DFT results

With r2SCAN+rVV10, we obtain for C14H20Br2O2 (P21/c, no. 14) an average Bader charge of C of 0.15 e, an average Bader charge of H of 0.02 e, an average Bader charge of O of -1.16 e and an average Bader charge of Br of -0.05 e.

Calculations on Ag9Ge2O8I (C2/m, no. 12) with r2SCAN meta-GGA yield a B_0 of 74 GPa.

Calculations on GaIr2Sc (P4/mmm, no. 123) with r2SCAN meta-GGA yield a magnitude of the Ga quadrupole coupling constant of 12.7 MHz and a highest nuclear quadrupole resonance frequency of gallium of 6.37 MHz.

Calculations on Al2CaSiO6 (P2/c, no. 13) with r2SCAN meta-GGA yield a hole mass 25° off [101] of 1.6 m_0 and a hole mass 8° off [10−1] of 33 m_0.